First-principles data

[DFT (PBEsol)] RbSrCO3F in P-6m2, -1% biaxial strain parallel to (10-10) (remark: without LO-TO splitting): highest phonon wavenumber at q = 0 (without LO–TO splitting) = 1439 cm^-1
[DFT-LDA] MgPd2Al in Fm-3m: V/N = 14.3 Å³ per atom
[AK13] Al3PAs2 in Cmc21: calculated minimum direct energy gap = 3.091 eV
[hybrid DFT (HSE06)] Sc2PC in R-3m: DOS within ~0.2 eV of EF = 0.219 states/eV per atom, average Fermi velocity = 8.289 10⁵ m/s, Hill shear modulus = 65.64 GPa, E_Hill = 167.7 GPa, elastic constant C11 = 207.1 GPa, elastic constant C12 = 102.7 GPa